First-principles data

Task: estimate the WC result for the (100) surface plane of CoGa2 (space group I4/mmm, No. 139) (5.9 Å thin film).
Answer: density of states within about 0.2 eV of the Fermi energy 0.641 states/eV per atom

Q: What does HSE12s give for the (110) surface plane of Hf4FeSi (space group P4/mcc, No. 124) (9.0 Å thin film)?
A: The computed energy gap is 0.00 eV.

Task: estimate the PBEsol result for Zr substituting for U (Zr(U)) in UReB3 (space group P6_3/mmc, No. 194) (1 of 12 replaced).
Answer: density of states within about 0.4 eV of the Fermi energy 0.663 states/eV per atom

Task: estimate the MACE-MPA-0 (machine-learned potential) result for Y6Ga2Al (space group P-62m, No. 189) (remark: without LO-TO splitting).
Answer: ω_max(Γ) 205 cm⁻¹

Task: estimate the HSE06 result for the (001) surface plane of BaHfSe3 (space group Cmcm, No. 63) (7.8 Å thin film).
Answer: surface energy per unit area 0.41 J/m²

Task: estimate the HSE06 result for a neutral Ca-on-Bi antisite defect (Ca(Bi)) in BaCaBiBr (space group R-3m, No. 166) (32-atom supercell).
Answer: computed widest gap in the density of states around E_F 0.635 eV, computed HOMO-LUMO energy gap ΔE_HL 0.635 eV, total spin moment m_s of the cell 1 μB and highest spin magnetic moment among all atomic sites 0.199 μB

Task: estimate the LDA result for the (010) surface plane of ordered PbS0.75Se0.25 (space group P2_1/m, No. 11) (4.2 Å thin film) (remark: doubtful: it includes the strain energy of another functional's geometry).
Answer: surface energy per unit area 0.34 J/m²

Task: estimate the PBEsol result for HfNiGe2 (space group P4/nmm, No. 129) (remark: without LO-TO splitting).
Answer: ω_max(Γ) 267 cm⁻¹